DFT results

initially bare C-type (bixbyite) Y2O3(111) after HF adsorption to a surface coverage of 3.1 per square nanometer, A = 1.94 nm² per surface cell by HSE06//r2SCAN+rVV10 → highest occupied state of the slab's upper half relative to the vacuum level -6.24 eV, vacuum-referenced CBM projected on the upper half of the slab -1.21 eV
initially bare bixbyite In2O3(111), after adsorbing 3.4 HBr per nm², 1.78 nm² cell by HSE06//r2SCAN+rVV10 → highest occupied state of the slab's upper half relative to the vacuum level -7.66 eV, vacuum-referenced CBM projected on the upper half of the slab -5.62 eV
hydroxylated MgO(111) (13.1 bridging OH/nm²) after OH → Cl exchange at 9.8 sites per nm², A = 0.92 nm² per surface cell by HSE06//r2SCAN+rVV10 (remark: a rebuilt layer, which a real surface needn't reach; this coverage is unstable against its neighbours, or a lower structure was missed) → highest occupied state of the slab's upper half relative to the vacuum level -8.24 eV
α-cristobalite SiO2(101) surface carrying 4.9 fluorine atoms per nm² on which 0.6 oxygen atoms per nm² have then been exchanged for 2 F apiece, A = 1.63 nm² per surface cell by HSE06//r2SCAN+rVV10 → highest occupied state of the slab's upper half relative to the vacuum level -10.37 eV, vacuum-referenced CBM projected on the upper half of the slab -2.08 eV